Q: What does HSE06 give for AlAsO4 (space group I-4)?
A: The theoretical band gap is 6.6 eV.

Q: What does r2SCAN give for ordered Zr0.25Ti0.75C (space group Cmmm)?
A: The rms group velocity of electrons at the Fermi energy is 6.44 10⁵ m/s, the a-axis plasma energy ħω_p is 3.52 eV, the intraband plasma frequency for b-axis polarisation is 3.62 eV and the ωp (E ∥ c) is 3.44 eV.

Q: What does phonons at Γ and the response to a field (r2SCAN+rVV10) give for SnGeO3 (space group R-3)?
A: The static relative permittivity supplied to AMSET is 9.8 and the effective polar optical phonon energy is 67 meV.

Task: estimate the r2SCAN result for the (0001) surface of Al4C3 (space group P63mc).
Answer: surface formation energy 1.2 J/m2

Task: estimate the r2SCAN, with independent particles result for Sc3MgN (space group Pm-3m).
Answer: film extinction coefficient at 193 nm 1.69, index of refraction of the film at 193 nm 1.13 and thickness for OD 3 at 193 nm 66 nm

Q: What does r2SCAN give for the (10-11) face of Zr2GaN (space group P63/mmc)?
A: The surface formation energy is 1.7 J/m2.

Task: estimate the r2SCAN result for ilmenite CdTiO3 (space group R-3).
Answer: magnetization M 0.0 μB per atom

Q: What does r2SCAN give for Os2Sn3 (space group Pbcn)?
A: The shear elastic modulus is 73 GPa and the elastic modulus (E) is 191 GPa.

Q: What does r2SCAN give for Zr3Ni4As4 (space group Pm)?
A: The cell volume per atom is 16 A^3/atom.

Q: What does HSE06 give for Sr3Ga4O9 (space group P-1)?
A: The magnetization M is 0.0 μB per atom.

Q: What does r2SCAN give for Sc4Pt3Ga (space group Im-3m)?
A: The cell volume per atom is 18 A^3/atom.

Task: estimate the r2SCAN+rVV10 result for ScHfSb (space group P4/nmm) (wavelength: 775, thickness: 10).
Answer: yellowness (b*) 2, C* 3, α_sol (flat surface) 50 %, luminous transmittance in daylight (10 nm film) 34 %, spectral bandwidth of optical hyperbolicity 0.00 eV and variation of reflectance R with polarisation at 775 nm 3 points

Task: estimate the r2SCAN result for HfSnO4 (space group P2/c).
Answer: B0 198 GPa

Q: What does r2SCAN give for CrB-type CaSi (space group Cmcm)?
A: The theoretical density is 2.39 g/cc, the energy above the convex hull of competing phases is -62 meV atom⁻¹, the atomisation energy per atom is 3.98 eV/atom and the density of states at the Fermi energy is 0.37 per eV per atom.
In the lab, it shows a density of 2.39 g/cm³.

Q: What does HSEsol give for Zn3BeTe4 (space group P-43m)?
A: The magnetization M is 0.0 μB per atom.

Task: estimate the r2SCAN+rVV10 result for the (10-1) face of P2Se5 (space group P21/c).
Answer: surface formation energy 0.2 J/m2

Q: What does r2SCAN give for the (0001) face of In6Si2O7 (space group P-3)?
A: The surface formation energy is 0.3 J/m2.

Task: estimate the r2SCAN result for Y2Sc2Ga2O (space group I4/mmm).
Answer: Λ50 at 300 K (phonon BTE, r2SCAN) 41.5 nm and four-phonon contribution to the total scattering rate of heat-carrying phonons at 300 K (BTE, r2SCAN) 8.9 %

Task: estimate the r2SCANh, of the electrons alone, at long wavelengths result for Lu2MoO6 (space group P321).
Answer: linear birefringence 0.042 and n 2.140

Task: estimate the r2SCAN result for Y3Zr2N4 (space group C2/m).
Answer: cell volume per atom 15 A^3/atom

Task: estimate the r2SCAN+U result for spinel ZnMn2O4.
Answer: formation enthalpy -2.0 eV/atom
Experiment gives it a formation enthalpy of -1337 kJ/mol (hetaerolite, 298.15 K).

Task: estimate the HSE06 result for AlNbO4 (space group P2/c).
Answer: magnetization M 0.0 μB per atom

Task: estimate the r2SCAN, from the optical spectrum result for HfMoN (space group P4/nmm).
Answer: free-carrier plasma frequency ωp 4.97 eV

Q: What does r2SCAN give for the (110) face of CuAl (space group Pm-3m)?
A: The vacuum work function is 4.4 eV.

Q: What does time-dependent r2SCAN give for Al2AsP (space group P-4m2)?
A: The position of the main maximum of −Im(1/ε) in TD-DFT is 16.3 eV.

Q: What does r2SCAN give for SrBiVO5 (space group P-1)?
A: The cell volume per atom is 16 A^3/atom.

Task: estimate the r2SCAN result for Ag3GeS4 (space group I-42m).
Answer: formation enthalpy -0.2 eV/atom

Task: estimate the HSE06 result for half-Heusler TaRhSn.
Answer: theoretical minimum direct band gap 2.09 eV

Q: What does the RPA on formation and cohesion (on r2SCAN's orbitals) give for WRu4Ga3 (space group R-3m)?
A: The E_f (RPA) is -0.33 eV/atom and the atomisation energy per atom within the random phase approximation (RPA) is 5.69 eV/atom.

Q: What does r2SCAN+rVV10 give for Ta2VSe6 (space group C2/m)?
A: The magnetization M is 0.0 μB per atom.

Task: estimate the Meep, on r2SCAN result for Sc4SbS3 (space group P63/mmc).
Answer: wire-grid polarisation extinction ratio for 365 nm light 11.5 dB and optical transmission through the wire-grid polarizer (WGP) at 365 nm 65 %

Q: What does r2SCAN give for Fe3Co (space group P4/mmm)?
A: The spectral bandwidth of optical hyperbolicity is 0.00 eV, the C* is 1, the CIE 1976 lightness (L*) is 77, the a* is 1, the yellowness (b*) is 0.0 and the smallest eigenvalue of the plasma frequency tensor is 6.20 eV.